Calculated properties

[HISS] O vacancy near the interface of a SiO₂ layer on the polar faces of GaN, interface 1, GaN (0001) (Ga face)/amorphous SiO₂, d = 0.7 Å into the SiO₂ (remark: one site in one model; the same calculation in HSE06 missed its lab check): E(+2/0) − E_V, with E_V of GaN = 2.23 eV, E(0/-1) − E_V, with E_V of GaN = 3.87 eV
[TASK] Ga vacancy near the interface of Al2O3 on GaN(0001), interface 1: Ga-polar GaN(0001) against Al₂O₃, site 0.8 Å into GaN with 3 N and 1 O neighbours (remark: one site in one model; a metastable level in HSE06; includes a wider rearrangement of the stack; not converged with the cell's size; the same calculation in HSE06 missed its lab check): E(-1/-2) − E_V, with E_V of GaN = 1.37 eV